First-principles data

tetragonal (P42/nmc) HfO2, clamped to the polar phase's (101) plane at +1% biaxial strain, in its own lowest orientation; PBEsol (remark: the same calculation in r2SCAN+rVV10 missed its lab check); relative energy (polar Pca2_1 film = 0) 70.6 meV per formula unit